Calculated properties

tetragonal SrLi2SiSe4 (space group I-42m) was studied in r2SCAN+rVV10, where its modulus of rigidity (G) equals 23 GPa and its elastic modulus equals 57 GPa. Within r²SCAN, orthorhombic Al2Te2Se (space group Imm2) is found to have a modulus of rigidity (G) of 17 GPa and an elastic modulus of 43 GPa. Within r2SCAN+U+rVV10, tavorite LiVPO4F is found to have a modulus of rigidity (G) of 54 GPa and an elastic modulus of 136 GPa. Within r2SCAN+rVV10, tetragonal AlCu2BS4 (space group I-4) is found to have a modulus of rigidity (G) of 50 GPa and an elastic modulus of 129 GPa. Within r²SCAN, TaNb3Ni2 (space group Fmm2) is found to have a modulus of rigidity (G) of 72.5 GPa and an elastic modulus of 195 GPa. Within r²SCAN, Mn4Al3 (space group C2/m) is found to have a modulus of rigidity (G) of 57 GPa and an elastic modulus of 136 GPa. Ca4IrO6 (space group R-3c) was studied in r²SCAN, where its modulus of rigidity (G) equals 47 GPa and its elastic modulus equals 125 GPa. tetragonal nickel gallium phosphide (Ni5GaP) (space group P4/mmm) was studied in r²SCAN, where its modulus of rigidity (G) equals 100 GPa and its elastic modulus equals 257 GPa. cubic copper tantalum telluride (Cu3TaTe4) (space group P-43m) was studied in r2SCAN+rVV10, where its modulus of rigidity (G) equals 25 GPa and its elastic modulus equals 61 GPa. Within r²SCAN, LaNb7O12 (space group P21/c) is found to have a modulus of rigidity (G) of 96 GPa and an elastic modulus of 244 GPa. monoclinic lithium nickel oxide (LiNi3O4) (space group C2/m) was studied in r2SCAN+U, where its modulus of rigidity (G) equals 96.1 GPa and its elastic modulus equals 244 GPa. Within r²SCAN, tetragonal Co2La2O3Se2 (space group I4/mmm) is found to have a modulus of rigidity (G) of 47 GPa and an elastic modulus of 119 GPa. Within r2SCAN+U, Li2Ni3F8 (space group P4332) is found to have a modulus of rigidity (G) of 24 GPa and an elastic modulus of 62 GPa. Within r²SCAN, D023 Pd3Mn (space group I4/mmm) is found to have a modulus of rigidity (G) of 55 GPa and an elastic modulus of 149 GPa. Within r2SCAN+U, Zn2V4O9 (space group C2/c) is found to have a modulus of rigidity (G) of 49 GPa and an elastic modulus of 126 GPa. Within r²SCAN, V5P2N (space group Pbam) is found to have a modulus of rigidity (G) of 126 GPa and an elastic modulus of 322 GPa.